Calculated properties

We ran DFT (r2SCAN) on Sc₂RuAl₃ (101̄0) in No. 194 and found that its electron work function is 3.48 eV.